r2SCAN predicts that cubic Ir (space group #225) (uniaxial deformation normal to the (100) planes, Poisson effect suppressed) (remark: past the first instability in r2SCAN) has a true stress at 12% elongation of 49.9 GPa, a true stress at 15% elongation of 55.2 GPa, a true stress at 18% elongation of 58.2 GPa, a true stress at 21% elongation of 59.4 GPa, a true stress at 24% elongation of 59.3 GPa and a true stress at 27% elongation of 58.4 GPa.
RPBE predicts that hexagonal ZnO (space group #186) (wurtzite phase, under uniaxial tensile stress in the [21̄1̄0] direction) has a true stress at 15% elongation of 14.5 GPa, a true stress at 17.5% elongation of 16.0 GPa, a true stress at 20% elongation of 16.8 GPa, a true stress at 21.2% elongation of 17.0 GPa and a true stress at 22.5% elongation of 17.0 GPa.
PBEsol gives cubic PtAl₂ (space group #225) (CaF2 prototype, tensile axis ∥ [100], all other σij = 0) (remark: past the first instability in r2SCAN) a true stress at 25% elongation of 20.6 GPa, a true stress at 27.5% elongation of 22.9 GPa, a true stress at 30% elongation of 25.2 GPa, a true stress at 32.5% elongation of 27.7 GPa, a true stress at 35% elongation of 30.1 GPa and a true stress at 37.5% elongation of 32.1 GPa.
r2SCAN gives NiAl (space group Pm-3m) (under a constant hydrostatic pressure of 8 GPa, in tension along [100], other stresses relaxed, stress and strain counted from the hydrostatic state) a true stress at 30% elongation of 22.5 GPa, a true stress at 32.5% elongation of 26.4 GPa, a true stress at 35% elongation of 30.5 GPa and a true stress at 37.5% elongation of 34.4 GPa.
r2SCAN predicts that hexagonal GaN (space group #186) (wurtzite, uniaxial strain perpendicular to the (101̄0) plane, in-plane lattice parameters fixed) has a true stress at 1.2% elongation of 4.19 GPa, a true stress at 3% elongation of 10.3 GPa, a true stress at 6% elongation of 19.3 GPa, a true stress at 9% elongation of 27.0 GPa, a true stress at 12% elongation of 33.1 GPa and a true stress at 15% elongation of 36.8 GPa.
RPBE gives cubic TiN (space group #225) (under [110] uniaxial tensile stress) (remark: past the first instability in r2SCAN) a true stress at 15% elongation of 40.2 GPa, a true stress at 17.5% elongation of 42.9 GPa, a true stress at 20% elongation of 44.9 GPa, a true stress at 22.5% elongation of 46.0 GPa, a true stress at 25% elongation of 46.8 GPa and a true stress at 27.5% elongation of 47.5 GPa.
r2SCAN gives tetragonal In (space group #139) (body-centred tetragonal structure, in tension along [110], other stresses relaxed) (remark: in r2SCAN the structure is unstable, or nearly so, even before it's strained; so low a stress is rough, and there may be a later peak) a true stress at 1% elongation of 0.14 GPa, a true stress at 1.75% elongation of 0.24 GPa, a true stress at 2.1% elongation of 0.24 GPa and a true stress at 2.5% elongation of 0.24 GPa.
PBEsol predicts that cubic RuAl (space group #221) (under [221] uniaxial tensile stress) has a true stress at 1% elongation of 3.08 GPa, a true stress at 2.5% elongation of 7.30 GPa, a true stress at 5% elongation of 13.3 GPa, a true stress at 7.5% elongation of 18.0 GPa, a true stress at 10% elongation of 21.6 GPa and a true stress at 12.5% elongation of 24.1 GPa.
PBEsol gives TaN (space group Fm-3m) (in tension along [100], other stresses relaxed) (remark: in r2SCAN the structure is unstable, or nearly so, even before it's strained) a true stress at 1% elongation of 7.04 GPa, a true stress at 2.5% elongation of 15.3 GPa, a true stress at 5% elongation of 23.5 GPa, a true stress at 7.5% elongation of 26.7 GPa, a true stress at 10% elongation of 28.6 GPa and a true stress at 12.5% elongation of 29.1 GPa.
PBEsol gives cubic C (space group #227) (uniaxial deformation normal to the (110) planes, Poisson effect suppressed) (remark: past the first instability in r2SCAN) a true stress at 21% elongation of 117.5 GPa, a true stress at 24% elongation of 119.1 GPa, a true stress at 27% elongation of 117.9 GPa and a true stress at 30% elongation of 114.0 GPa.
RPBE predicts that LiTaO3 (space group R3c) (LiNbO3-type structure, in uniaxial strain normal to (0001), lateral lattice held) has a true stress at 1.2% elongation of 2.74 GPa, a true stress at 3% elongation of 6.52 GPa, a true stress at 6% elongation of 11.9 GPa and a true stress at 9% elongation of 16.2 GPa.
RPBE predicts that cubic Mo (space group #229) (under [111] uniaxial tensile stress) (remark: past the first instability in r2SCAN) has a true stress at 22.5% elongation of 28.9 GPa, a true stress at 25% elongation of 28.7 GPa and a true stress at 27.5% elongation of 27.9 GPa.
r2SCAN gives cubic Ta (space group #229) (under [100] uniaxial tensile stress) a true stress at 1% elongation of 1.37 GPa, a true stress at 2.5% elongation of 3.46 GPa, a true stress at 5% elongation of 6.77 GPa, a true stress at 7.5% elongation of 9.11 GPa, a true stress at 10% elongation of 11.1 GPa and a true stress at 12.5% elongation of 12.6 GPa.
PBEsol predicts that cubic CoSi₂ (space group #225) (fluorite-type structure, in uniaxial strain normal to (100), lateral lattice held) has a true stress at 18% elongation of 26.9 GPa, a true stress at 21% elongation of 29.3 GPa and a true stress at 24% elongation of 31.1 GPa.
r2SCAN gives cubic InP (space group #216) (under [110] uniaxial tensile stress) a true stress at 26.2% elongation of 11.2 GPa and a true stress at 27.5% elongation of 10.8 GPa.
PBEsol predicts that tetragonal BaTiO₃ (space group #99) (tetragonal perovskite structure, in tension along [001], other stresses relaxed) (remark: in r2SCAN the structure is unstable, or nearly so, even before it's strained) has a true stress at 1% elongation of 0.92 GPa, a true stress at 2.5% elongation of 1.99 GPa, a true stress at 5% elongation of 3.12 GPa, a true stress at 7.5% elongation of 3.73 GPa, a true stress at 8.8% elongation of 3.94 GPa and a true stress at 10% elongation of 4.02 GPa.
PBEsol predicts that cubic GaAs (space group #216) (under [210] uniaxial tensile stress) has a true stress at 1% elongation of 0.98 GPa, a true stress at 2.5% elongation of 2.40 GPa, a true stress at 5% elongation of 4.64 GPa, a true stress at 7.5% elongation of 6.73 GPa, a true stress at 10% elongation of 8.56 GPa and a true stress at 12.5% elongation of 10.1 GPa.
PBEsol predicts that cubic Al (space group #225) (uniaxial deformation normal to the (110) planes, Poisson effect suppressed) (remark: past the first instability in r2SCAN) has a true stress at 36% elongation of 11.4 GPa, a true stress at 39% elongation of 11.4 GPa, a true stress at 42% elongation of 11.5 GPa, a true stress at 45% elongation of 11.6 GPa, a true stress at 48% elongation of 11.7 GPa and a true stress at 51% elongation of 11.8 GPa.
r2SCAN gives cubic Cu (space group #225) (uniaxial deformation normal to the (110) planes, Poisson effect suppressed) (remark: past the first instability in r2SCAN) a true stress at 15% elongation of 19.0 GPa, a true stress at 18% elongation of 20.2 GPa, a true stress at 21% elongation of 21.0 GPa, a true stress at 24% elongation of 21.5 GPa, a true stress at 27% elongation of 21.9 GPa and a true stress at 30% elongation of 22.2 GPa.
PBEsol predicts that HfO2 (space group P21/c) (baddeleyite structure, axes a < b < c, β = 100°, in tension along [010], other stresses relaxed) has a true stress at 1% elongation of 2.79 GPa, a true stress at 2.5% elongation of 7.14 GPa, a true stress at 5% elongation of 14.5 GPa, a true stress at 7.5% elongation of 21.3 GPa, a true stress at 8.8% elongation of 24.2 GPa and a true stress at 10% elongation of 26.6 GPa.
r2SCAN predicts that Ti (space group P63/mmc) (in tension along [0001], other stresses relaxed) (remark: in r2SCAN the structure is unstable, or nearly so, even before it's strained; sensitive to the electronic smearing) has a true stress at 30% elongation of 23.0 GPa, a true stress at 32.5% elongation of 23.9 GPa, a true stress at 35% elongation of 24.6 GPa, a true stress at 37.5% elongation of 25.1 GPa, a true stress at 40% elongation of 25.4 GPa and a true stress at 42.5% elongation of 25.5 GPa.
PBEsol gives rhombohedral LiNbO₃ (space group #161) (LiNbO₃-type phase, stretched in the [21̄1̄0] direction under uniaxial stress conditions) a true stress at 1% elongation of 1.61 GPa, a true stress at 2.5% elongation of 4.03 GPa, a true stress at 5% elongation of 7.56 GPa, a true stress at 6.2% elongation of 8.93 GPa, a true stress at 7.5% elongation of 9.79 GPa and a true stress at 8% elongation of 9.97 GPa.
RPBE predicts that ordered C-for-Al substitution (1 per 8 Al sites) in AlN (space group #186) (wurtzite phase, neutral Al₇CN₈ cell with P3m1 symmetry, under uniaxial tensile stress in the [0001] direction) has a true stress at 1% elongation of 2.82 GPa, a true stress at 2.5% elongation of 7.20 GPa, a true stress at 5% elongation of 14.4 GPa, a true stress at 6.2% elongation of 17.7 GPa, a true stress at 7.5% elongation of 20.7 GPa and a true stress at 8.1% elongation of 21.1 GPa.
PBEsol gives TiSi2 (space group Fddd) (C54 structure, axes b < a < c, in tension along [101], other stresses relaxed) a true stress at 15% elongation of 22.6 GPa, a true stress at 15.8% elongation of 22.7 GPa, a true stress at 17.5% elongation of 22.3 GPa and a true stress at 20% elongation of 19.4 GPa.